Task: estimate the DFT-r2SCAN result for tetragonal CaHfPt (P4/nmm).
Answer: λ_dip (reflectance) 420 nm and minimum reflectance of the dip 24 %

Q: What does DFT-r2SCAN give for HfFe4Sn (F-43m)?
A: The imaginary part of the interband dielectric function at 0.5 eV is 60, the imaginary part of the interband dielectric function at 0.75 eV is 49, the imaginary part of the interband dielectric function at 1 eV is 29, the imaginary part of the interband dielectric function at 1.25 eV is 28, the imaginary part of the interband dielectric function at 1.5 eV is 38 and the imaginary part of the interband dielectric function at 2 eV is 29.

Q: What does DFT-r2SCAN give for Zn3As2 (P42/nmc)?
A: The valence-band separation Ev1 − Ev2 is 0.00 eV.

Q: What does DFT-r2SCAN give for tetragonal URh₂Ge₂ (P4/nmm)?
A: The bulk resistivity times mean free path along the axis where the product is largest is 41.0 ×10⁻¹⁶ Ω m².

Task: estimate the DFT-HSE06 result for cubic VCoRuSn (F-43m).
Answer: calculated Eg 0.55 eV

Task: estimate the DFT-r2SCAN result for tetragonal V₂Ir₉Pt (P4/mmm).
Answer: mean Bader charge on vanadium atoms 1.41 e, mean Bader charge on iridium atoms -0.29 e and mean Bader charge on platinum atoms -0.17 e

Q: What does DFT-r2SCAN give for tetragonal Gd₂Re₃Si₅ (P4/mnc)?
A: The V/N is 16.7 Å^3/atom.

Task: estimate the DFT-r2SCAN result for Ca2Pd3Sn (R-3m).
Answer: per-atom electron population of the occupied Pd(4d) states 9.5, palladium 4d band centre (filled states only, Fermi level at zero) -3.14 eV, per-atom electron population of the occupied Sn(5s) states 1.4, tin 5s band centre (filled states only, Fermi level at zero) -8.19 eV, per-atom electron population of the occupied Sn(5p) states 3.3 and tin 5p band centre (filled states only, Fermi level at zero) -3.11 eV